Calculated properties

## O-deficient site (V_O) with added H close to the a-Al2O3/a-InGa3Zn2O8 interface, d_int = 0.3 Å (in a-InGa3Zn2O8, from interface #1)
TASK results
remark: one site in one model; the glass itself may hold the carrier; the passivant doesn't stay bonded at the defect; includes a wider rearrangement of the stack; its depth differs with its charge; the same calculation in HSE06 missed its lab check
Et − Ev (+3/+1), a-InGa3Zn2O8: 1.77 eV

## V_O near the a-HfO2/a-InGa3Zn2O8 interface, d_int = 2.5 Å (in a-InGa3Zn2O8, from interface #1)
HISS results
remark: one site in one model; one charge is only metastable; the glass itself may hold the carrier; includes a wider rearrangement of the stack; a lower structure may be missing; the same calculation in HSE06 missed its lab check
Et − Ev (+2/+1), a-InGa3Zn2O8: 3.94 eV